Calculated properties

## YCuAs (P63/mmc)
HISS results
mean density of states in a window of roughly ±0.2 eV centred on E$_F$: 0.429 states/eV per atom

## Al$_5$SbAs$_4$ (Immm, no. 71)
SCAN results
mean density of states in a window of roughly ±0.2 eV centred on E$_F$: 0.334 states/eV per atom